Simulation summary

Crystal, Symmetry, Functional, Result
MnCoGa2, "P4/mmm, No. 123", DFT-r2SCAN, energy lowering from the most stable collinear to a spiral spin structure 0.0 meV per magnetic atom; twist rate of the spin spiral 0 ° per nm; angle away from parallel or antiparallel alignment for the spiral's nearest rotating spins 0.00 degrees; proportion of the spin-twist energy penalty cancelled by competing interactions 25 %
Bi2Mn4O9, "C2/c, No. 15", DFT-HSE06, magnetic moment 0.00 Bohr magnetons per atom
GeIr2O6, "P21/c, No. 14", DFT-r2SCAN, volumetric mass density 10.00 g/cm3; E_hull (compound itself excluded from the hull) 9 meV/atom; cohesion energy 5.14 eV atom⁻¹; DOS at the Fermi level 0.33 per eV per atom
copper monoxide (CuO), "P4/mbm, No. 127", r2SCAN+U, compression modulus 169 GPa